Formula & Space group & System & Theory & Remark & Result \\
\hline
rearranged bare (0001) surface of β-Si$_3$N$_4$ after fluorine replaces 2.7 nitrogen atoms per square nanometer in a ratio of 3 F to one N & - & simulation cell with a 1.50 nm² cross-section parallel to the surface & rev-vdW-DF2//r2SCAN+rVV10 & a rebuilt layer, which a real surface needn't reach; this coverage is unstable against its neighbours, or a lower structure was missed & change in vacuum level on surface modification, aligned to the potential in the slab interior 0.80 eV \\
alpha-quartz SiO2 & P3221 & Re on Si's site, net spin 1 μB at charge 0 and 2 μB at charge -1, in a metastable form at charge -1 & HISS & this method missed its lab check & acceptor level (0/-1) above E$_v$ 6.47 eV; acceptor level (0/-1) below E$_c$ 2.50 eV \\
silicon & - & complex formed by the fluorine interstitial and a substitutional carbon atom, charge 0, spin 1/2, about Cs symmetry, nucleus: Si with 4 Si at 2.33 to 2.39 Å, 2.39 Å from the atom with the most spin, mean of 2 alike & DFT-HSE06 & this charge is never the stable one; probably depends on the cell's size; the isotropic part lacks core polarization & smallest-magnitude principal value of the ²⁹Si hyperfine tensor -50.3 MHz; median-magnitude eigenvalue of A(²⁹Si) -51.6 MHz; ²⁹Si A-tensor eigenvalue of greatest magnitude -58.6 MHz \\
solid Ga(CH2tBu)(acac)(Me) (CH2tBu has SMILES CC(C)(C)[CH2-]) & - & molecular solid in P21/c, primitive cell of 4 formula units, assumed to pack like the corresponding indium compound & rev-vdW-DF2 & this method missed its lab check on differences between like compounds; this functional's sublimation energies depend on the pseudopotentials & static sublimation energy without vibrational contributions 89.6 kJ/mol; molar enthalpy of sublimation at T = 298 K, taken as the electronic sublimation energy minus 2RT 84.7 kJ/mol; negative of the intermolecular lattice energy 97.6 kJ/mol; conformational energy change from the in-crystal to the relaxed gas-phase geometry -8.0 kJ/mol \\
AlN(10-10), with one NH2 on each top Al and one H on each top N & - & band of the Al-N stretch of NH2 bonded to Al (mixed with the motion of the slab's own bonds; one mode per cell), 0.9 nm² cell & r2SCAN+rVV10 & not checked against measurements & IR band intensity per simulation cell (electric field along the surface normal) 140 km/mol \\
gas-phase dissociation Ge(OMe)2 → Ge(OMe) + OCH3 & - & - & B2GP-PLYP-D3(BJ)//ωB97X-D3(BJ) & not checked against measurements & bond dissociation energy at 0 K 4.00 eV \\
C2(ads) → 2 C(ads) on Ru(10$\bar{1}$5) & - & - & optB88-vdW//rev-vdW-DF2 & the same calculation in rev-vdW-DF2 missed its lab check & forward activation barrier from the adsorbed reactant 1.71 eV \\
wurtzite ZnO & P63mc & Pb on Zn's site, charge 0, atom: O with 4 Zn at 1.98 to 2.00 Å, 3.3 Å from the defect & HSE06 ΔSCF on r2SCAN geometries & such values missed their lab check & E$_B$(O 1s) − E$_B$(O 1s, perfect crystal) 0.10 eV \\
amorphous InGaZnO4 of low density (5.53 g/cm³) & - & O atom (bonded to 2 Ga and 1 Zn; 3.85 Å from the defect) at an O vacancy holding one H (charge +1; as H on metal; the missing O was bonded to 1 In, 1 Ga and 1 Zn; nearest metals Zn at 1.9 Å, In at 2.1 Å, Ga at 2.7 Å, Zn at 3.4 Å and Zn at 3.4 Å) & LAK on r2SCAN geometries & such values missed their lab check; a learned potential made the glass; includes a lasting rearrangement of the glass & nuclear quadrupole coupling constant C_Q of ¹⁷O 4.88 MHz \\
Rh & Fm-3m & Zr on Rh's site at the 1/2⟨110⟩ edge dislocation, Burgers vector 1/2⟨110⟩, line along ⟨112⟩, glide plane (111), one defect per 9.3 Å of line & DFT-PBEsol & - & d$_{NN}$(Zr) at the dislocation core 2.62 Å; Loewdin partial charge of the zirconium atom at the dislocation core 0.19 e; separation between the most favourable binding site and the centre of the dislocation core 3.0 Å; excess Voronoi volume of the lowest-energy site, evaluated in the undecorated dislocation core 6.7 % \\
gaseous WO2(NH2)2⁻ & - & doublet, anion of: diamidodioxotungsten & ωB97X-D3(BJ) & - & W–O interatomic distance (central atom to ligand) 1.748 Å; W–N interatomic distance (central atom to ligand) 2.035 Å; ∠N–W–N 83 degrees; smallest ∠(N–W–O) 113 degrees; largest nitrogen–tungsten–oxygen bond angle 114 degrees; ∠O–W–O 114 degrees \\
Mo(CO)5(ads) on hex. MoSi2(10-11) (Si-term.) & - & - & rev-vdW-DF2 & the surface itself rearranges & net Bader charge of the adsorbate -2.92 e; adsorption-induced work function shift Δφ for a surface area of 1.78 nm² per adsorbate 0.05 eV; harmonic ν$_{max}$ of the adsorbate 2010 cm^-1 \\
Nb adatom on Al/Nb-terminated D022 Al3Nb(112) & - & ideal bulk-truncated surface & DFT-r2SCAN & not checked against measurements; its lowest form is Nb on Al's site plus Al adatom; a lower path may exist; uses lower magnetic states in which it wasn't relaxed & ν$_0$ along [11$\bar{1}$] from the Vineyard formula 5.6 THz; magnitude of the imaginary frequency at the saddle point, along [11$\bar{1}$] 1.8 THz \\
tetragonal Hf$_9$Ni$_{11}$ & No. 87 & crystal structure from r2SCAN & LAK + Boltzmann transport with a constant relaxation time & the same calculation in r2SCAN missed its lab check on Hall coefficients for a constant mean free path & initial slope dρ_H/dB of the ordinary Hall resistivity for B ∥ a at 295 K (negative if electron-like) 0.083 ×10⁻¹⁰ m³/C; 295 K low-field ordinary Hall coefficient (B along c, electrons negative, holes positive) 9.72 ×10⁻¹⁰ m³/C; direction-averaged ordinary low-field Hall coefficient R$_H$ at 295 K (negative for electrons) 3.29 ×10⁻¹⁰ m³/C \\
monoclinic ZrO2 & P21/c & interstitial Ni & DD-RSH-CAM & a lower state may be missing; less sure for a partly filled d or f shell; the carriers may be the host's own; a charge may not be stable; this method missed its lab check & transition level (+4/+2) above E$_v$ 0.98 eV; transition level (+4/+2) below E$_c$ 5.30 eV \\
La-doped tetragonal (P42/nmc) HfO$_2$ with La on 6.25% of cation sites and compensating vacancies on 1.56% of O sites & - & epitaxially strained to the (111) plane of the polar phase at +1% biaxial strain, in its own lowest-energy orientation, single Hf$_{30}$La$_2$O$_{63}$ SQS & r2SCAN+rVV10 & the tetragonal cell is distorted, and is tetragonal only on average & average Born effective charge of La 4.22 e; average Born effective charge of Hf 5.20 e; average Born effective charge of O -2.61 e \\
exchange reaction SiHCl$_3$(g) + TiCl$_4$(g) → SiCl$_4$(g) + TiHCl$_3$(g) & - & - & r2SCAN-D4//ωB97X-D3(BJ) & not checked against measurements & enthalpy of activation at 298 K (singlet pathway, from separated reactants) 119.6 kJ/mol \\
loss of H⁻ from SiH(OH)$_3$ on gas-phase electron attachment to leave neutral Si(OH)$_3$ & - & - & CCSD(T)//ωB97X-D3(BJ) & not checked against measurements & E$_{th}$ (thermochemical, 0 K) 3.43 eV \\
aqueous-phase oxidation of the silicon–hydrogen bond in Si(OH)$_2$F-H by peroxyacetic acid & - & stepwise oxidation mechanism, 3 additional explicit waters, etchant concentration 1 mol/L & ωB97M-V/SMD//B3LYP-D4 & this method missed its lab check; the change with temperature is unreliable; probably too high, as this functional overestimates saddles with a long O-O bond & Δ‡G at 80 °C (greatest increase from the reactants or any preceding local minimum) 106.1 kJ/mol; log10 of the Eyring rate constant per bond (s⁻¹) at 80 °C and 1 M etchant -2.8 \\
bare Co(0001) & - & reaction Ru(tmm)(CO)3 → Ru(tmm)(CO)2* + CO* (Ru(tmm)(CO)3 = tricarbonyl(trimethylenemethane)ruthenium) at a full inhibitor layer of acetic acid (bound by AcOH → C2H3O2* + ½ H2; 6.8 per nm²), less one molecule per cell,, 1.47 nm² cell & optB88-vdW//r2SCAN+rVV10 & not checked against measurements; a spectator ligand has slipped on or left its metal; other bonds change too; the inhibitors move aside, over an unknown barrier & E(adsorbed products) − E(separated reactants) 0.82 eV \\
tetragonal dititanium nitride & No. 136 & $\mathrm{Ta_{i}}$ migration & optB86b-vdW on r2SCAN geometries & not checked against measurements & migration barrier E$_m$ (∥ [110]) 1.53 eV; E$_m$ (3D) 1.61 eV; E$_{sol}$ of Ta at the highest saddle point (μ_Ta = E$_{bulk}$) 6.75 eV; energy cost of the true interstitial over the most stable form, where it replaces a host atom on its site 0.88 eV; diffusion barrier between interstitial sites, excluding paths that rest on a host atom's site 0.73 eV \\
gas-phase fragmentation of the rearranged SbOCl$_2$⁺ cation to O⁺ and neutral SbCl$_2$ & - & - & ωB97M-V//ωB97X-D3(BJ) & not checked against measurements & energy change on dissociation at 0 K 7.45 eV \\
zinc-blende ZnSe & F-43m & Sn on Zn's site, charge +2, no free-carrier scattering, 1e20 defects/cm³ & HSE06 (partly with r2SCAN force constants) + T-matrix and Boltzmann transport & the same calculation in r2SCAN missed its lab check on dopants that give free carriers; the change in the bonds probably reaches beyond the atoms calculated & phonon thermal conductivity at 300 K with the defect's mass mismatch but unchanged force constants 15.5 W/m-K \\
Si substituting for Co at the coincidence interface of B20 CoSi(001) with Ru(0001) & - & antisite density one per 0.96 nm², 5:15 coincidence cell, 11.6° rotation, Ru strained by 2.5% and -1.4% & DFT-PBEsol & not checked against measurements; an idealized interface, with no sites tried inside the Ru; the interface was relaxed in a higher electronic state & energy change on moving the solute from a substitutional site in bulk CoSi to the most stable segregation site -2.74 eV \\